Calculated properties

α-cristobalite SiO2(101) with 4.9 F per nm², etch step (*O)3SiF + H(g) → (*O)2SiHF + *O• (H• breaking the Si-O back bond, from the Si side), 1.63 nm² cell
functional: r2SCAN+rVV10
remark: the saddle may be that of another motion; charges from the smooth valence density
net Bader charge on the O atom involved in the reaction at the transition state: -0.87 e
net Bader charge on the Si atom involved in the reaction at the transition state: 3.12 e
net Bader charge on the H atom involved in the reaction at the transition state: -0.62 e